Computed values

At the DD-PBE0 on HSE06 geometries level, La on Al's site next to a vacancy of O in α-Al2O3 (space group R-3c) (charge -1, spin 1/2, about C1 symmetry, nucleus: Al with 5 O at 1.87 to 2.06 Å, 2.96 Å from the atom with the most spin) shows a ²⁷Al C$_{Q}$ of -9.49 MHz and a net unpaired spin inside the atomic Voronoi polyhedron of 0.008 electrons.
According to DD-PBE0 on HSE06 geometries, Be on Al's site next to Sc on Al's site in wurtzite AlN (space group P63mc) (charge +1, spin 1, about C1 symmetry, nucleus: Al with 4 N at 1.87 to 1.90 Å, 1.89 Å from the atom with the most spin) has a ²⁷Al C$_{Q}$ of 5.00 MHz and a net unpaired spin inside the atomic Voronoi polyhedron of -0.002 electrons.